Simulation summary

With PBE, we obtain for a La-for-Sr substitution in SrCaTi2O6 (space group I-42m, No. 121) (sublattice concentration 1/4) a theoretical largest energy gap near the Fermi level of 2.310 eV and a theoretical E_gap (HOMO-LUMO) of 0.000 eV.

Calculations on Se substituting for Cl in a sheet of ZrNCl (1 in 8) with PBEsol (remark: doubtful: the moment doesn't fit the electron count, so bands are partly filled on this k-mesh) yield a theoretical largest energy gap near the Fermi level of 1.665 eV and a theoretical E_gap (HOMO-LUMO) of 0.000 eV.